First-principles data

RPBE run on interstitial N at the Σ7 (321)[-111] symmetric tilt grain boundary in CsCl-type NiAl, one solute atom per 0.92 nm² (remark: not checked against measurements) finished: lowest segregation energy relative to an interstitial site in bulk NiAl (negative = favored) = -1.02 eV